DFT results

- trigonal Mn$_2$PCl in P3m1, spins alternating (11-20) planes: TPSS net magnetic moment 0.00 μB per atom